DFT-r2SCAN gives amorphous InGaZnO4 containing an O_i defect (at a site where it rests at charge 0 as a peroxide ion, with O bonded to Ga at 1.91 Å, Ga at 2.08 Å, and O bonded to Zn at 2.00 Å, In at 2.17 Å) (remark: a learned potential made the glass; not checked against measurements, and a related check on crystals missed; a single hole may be bound too weakly; one site in one model; includes a lasting rearrangement of the glass; a lower form of another sort isn't counted) an E_CBM - E(-/2-) of 1.26 eV and an E(-/2-) - E_VBM of 0.03 eV.